Simulation summary

C-type Y2O3, Sb_Y, Y site with 6 O ligands, mean bond length 2.28 Å, net spin moment 1 μB when the charge is +1 and 0 μB when it is 0
functional: DD-r2SCAN + one-dimensional multiphonon theory with HSE06 coupling
remark: one charge is never the lowest (negative U); other routes probably dominate; such values missed their lab check badly, and real capture can be far faster
direct multiphonon-emission cross section for conduction-band electron capture at 300 K, q = +1: 5e-20 cm²